First-principles data

Within LAK on r2SCAN geometries, an In atom (bonded to 6 O; 3.80 Å from the defect) at an O vacancy holding one H (charge -1; as H on metal; the missing O was bonded to 2 Ga and 1 Zn; nearest metals Zn at 1.7 Å, Ga at 1.7 Å, Ga at 2.9 Å, Ga at 3.5 Å and In at 3.8 Å) in amorphous InGaZnO4 of low density (4.75 g/cm³) (remark: such values missed their lab check, which had only other elements; a learned potential made the glass; metals trap two of the electrons, and in HSE06 such forms are almost never as stable as charge +1) is found to have a C_Q (e²qQ/h) of ¹¹⁵In of 108 MHz.